DFT results

At the harmonic transition-state theory on RPBE//rev-vdW-DF2 level, the loss of one O atom from adsorbed CH2CHCHCH2O to the Ru(0001) surface, leaving CH2CHCHCH2* and O* shows a log10 kf(200 °C) in s⁻¹ of 6.6, a log10 kf(300 °C) in s⁻¹ of 7.8, a log10 kf(400 °C) in s⁻¹ of 8.7 and a 300 °C reverse rate constant per site at unit coverages, log10(k/s⁻¹) of -0.7.

At the harmonic transition-state theory on RPBE//rev-vdW-DF2 level, the elementary step SiH3OCH(CH2N(CH3)2)(CH3)* → SiH2OCH(CH2N(CH3)2)(CH3)* + H* on NiSi(111) with mixed Ni/Si termination (remark: the saddle has no imaginary mode on a rigid slab; it probably has a faster way to split; DFT didn't follow the whole path; the reactant is unbound in this method, so this means little) shows a log10 kf(200 °C) in s⁻¹ of 6.0, a log10 kf(300 °C) in s⁻¹ of 7.2 and a log10 kf(400 °C) in s⁻¹ of 8.0.

According to harmonic transition-state theory on r2SCAN+rVV10//rev-vdW-DF2, SiHOC(CH3)(CHC(CH3)(O))* → acac* + SiH* on Ir(111) (acac: acetylacetonate) (remark: the same calculation in rev-vdW-DF2 missed its lab check on barriers) has a log10 kf(200 °C) in s⁻¹ of 5.7, a log10 kf(300 °C) in s⁻¹ of 7.0, a log10 kf(400 °C) in s⁻¹ of 7.8 and a 300 °C reverse rate constant per site at unit coverages, log10(k/s⁻¹) of 8.7.

At the harmonic transition-state theory on r2SCAN+rVV10//rev-vdW-DF2 level, the conversion of Ta(NH2)F* + H* to Ta(NH2)* + HF* on the N termination of ε-TaN(10-11) (remark: the same calculation in rev-vdW-DF2 missed its lab check on barriers; freeing the products takes more than this barrier; a much lower path may exist; a reactant or product has no intact minimum) shows a 200 °C forward rate constant per site at unit coverages, log10(k/s⁻¹) of -24.2, a 300 °C forward rate constant per site at unit coverages, log10(k/s⁻¹) of -17.5 and a 400 °C forward rate constant per site at unit coverages, log10(k/s⁻¹) of -12.8.

According to harmonic transition-state theory on RPBE//rev-vdW-DF2, dissociation of adsorbed CH3C into CH2C* and H* on Si-terminated t-WSi2(112) (tetragonal) has a log10 kf(200 °C) in s⁻¹ of 0.4, a log10 kf(300 °C) in s⁻¹ of 2.6 and a log10 kf(400 °C) in s⁻¹ of 4.2.

According to harmonic transition-state theory on RPBE//rev-vdW-DF2, the CH3C(C)O + O → CH2C(C)O + OH reaction with all species adsorbed on Mo(110) has a 200 °C forward rate constant per site at unit coverages, log10(k/s⁻¹) of -3.8, a 300 °C forward rate constant per site at unit coverages, log10(k/s⁻¹) of -1.0, a 400 °C forward rate constant per site at unit coverages, log10(k/s⁻¹) of 1.0 and a 300 °C reverse rate constant per site at unit coverages, log10(k/s⁻¹) of 8.6.

According to harmonic transition-state theory on optB88-vdW//rev-vdW-DF2, the dissociation of SiH2N(C(CH3)(NCH3))(CH3)* into Me-amd* and SiH2* on the Si-terminated (011) surface of MnP-type RhSi (axes b < a < c) (Me-amd: N,N'-dimethylacetamidinate) (remark: the same calculation in rev-vdW-DF2 missed its lab check on barriers) has a log10 kf(200 °C) in s⁻¹ of 7.6, a log10 kf(300 °C) in s⁻¹ of 8.5, a log10 kf(400 °C) in s⁻¹ of 9.1 and a 300 °C reverse rate constant per site at unit coverages, log10(k/s⁻¹) of 8.6.

According to harmonic transition-state theory on rev-vdW-DF2, the reaction AlH2F* → AlHF* + H* on Al-terminated Al3Ti(110) (remark: this method missed its lab check on barriers) has a log10 kf(200 °C) in s⁻¹ of 9.7, a log10 kf(300 °C) in s⁻¹ of 10.4, a log10 kf(400 °C) in s⁻¹ of 10.9, a 300 °C reverse rate constant per site at unit coverages, log10(k/s⁻¹) of 10.3 and a reactive sticking coefficient at 300 °C (log10) of 0.0.

At the harmonic transition-state theory on RPBE//rev-vdW-DF2 level, the Rh(PF3)4* fragmentation step giving Rh(PF3)3* + PF3* on an Rh(111) slab shows a log10 kf(200 °C) in s⁻¹ of 12.0, a log10 kf(300 °C) in s⁻¹ of 12.1 and a log10 kf(400 °C) in s⁻¹ of 12.2.

According to harmonic transition-state theory on rev-vdW-DF2, the reaction AlH(CH2CHCH2)* → Al(CH2CHCH2)* + H* on Al/Ir-terminated IrAl(110) (remark: this method missed its lab check on barriers) has a log10 kf(200 °C) in s⁻¹ of 11.7, a log10 kf(300 °C) in s⁻¹ of 11.9, a log10 kf(400 °C) in s⁻¹ of 12.1 and a 300 °C reverse rate constant per site at unit coverages, log10(k/s⁻¹) of 10.0.

At the harmonic transition-state theory on rev-vdW-DF2 level, the reaction SiH2F* → SiHF* + H* on Si-terminated hexagonal MoSi2(10-11) (remark: this method missed its lab check on barriers; the surface itself rearranges; a pose with a barely broken bond is lower) shows a log10 kf(200 °C) in s⁻¹ of 13.0, a log10 kf(300 °C) in s⁻¹ of 13.1 and a log10 kf(400 °C) in s⁻¹ of 13.1.

According to harmonic transition-state theory on RPBE//rev-vdW-DF2, SiI* → I* + Si* on Ni-terminated δ-Ni2Si(100) (b < a < c setting) (remark: a bond is so stretched that an adsorbate may be little more than its pieces) has a log10 kf(200 °C) in s⁻¹ of 10.3, a log10 kf(300 °C) in s⁻¹ of 10.6 and a log10 kf(400 °C) in s⁻¹ of 10.9.

According to harmonic transition-state theory on RPBE//rev-vdW-DF2, Mo(NH3)F5* dissociation to Mo(NH2)F5* and H* on the Mo/N termination of β-Mo2N(001) has a log10 kf(200 °C) in s⁻¹ of -0.4, a log10 kf(300 °C) in s⁻¹ of 2.0, a log10 kf(400 °C) in s⁻¹ of 3.7 and a 300 °C reverse rate constant per site at unit coverages, log10(k/s⁻¹) of -2.3.

At the harmonic transition-state theory on optB88-vdW//rev-vdW-DF2 level, the step Sc(CH3C(O)CHC(CH2)O)* → Sc* + CH3C(O)CHC(CH2)O* on the Al/Sc-terminated Al3Sc(111) surface (remark: the same calculation in rev-vdW-DF2 missed its lab check on barriers; the saddle has no imaginary mode on a rigid slab; DFT didn't follow the whole path) shows a log10 kf(200 °C) in s⁻¹ of -7.8, a log10 kf(300 °C) in s⁻¹ of -4.3, a log10 kf(400 °C) in s⁻¹ of -1.8 and a 300 °C reverse rate constant per site at unit coverages, log10(k/s⁻¹) of 7.2.

According to harmonic transition-state theory on RPBE//rev-vdW-DF2, the reaction Nb(CH3)3Cl2* → Nb(CH2)(CH3)2Cl2* + H* on Si-terminated NbSi2(10-12) (remark: the barrier may be too low, as DFT didn't follow the whole path; the reactant is unbound in this method, so this means little) has a log10 kf(200 °C) in s⁻¹ of 8.7, a log10 kf(300 °C) in s⁻¹ of 9.5 and a log10 kf(400 °C) in s⁻¹ of 10.0.